- PH2* → PH* + H* on Al/Ni-terminated NiAl(110): harmonic transition-state theory on r²SCAN+rVV10//rev-vdW-DF2 (remark: the same calculation in rev-vdW-DF2 missed its lab check on barriers) log₁₀ of the forward rate constant k_f (s⁻¹) at 200 °C 10.9, log₁₀ of the forward rate constant k_f (s⁻¹) at 300 °C 11.3, log₁₀ of the forward rate constant k_f (s⁻¹) at 400 °C 11.6, log10 of the site-normalized backward rate constant in s⁻¹ at unit coverages, 300 °C 5.1